First-principles data

Q: What does LDA give for O20 P5 Rb3 Ti3 [Pca2$_1$]?
A: The cell volume per atom is 13.4 Å3/atom.

Task: estimate the HSEsol result for spinel CdCr$_2$S$_4$ [Fd$\bar{3}$m] (remark: of the electrons alone, at long wavelengths).
Answer: refr. index 2.74 and birefringence 0.000
Measurements on it find a refractive index of 3.57 (polycrystal, at 633 nm, hot-pressed).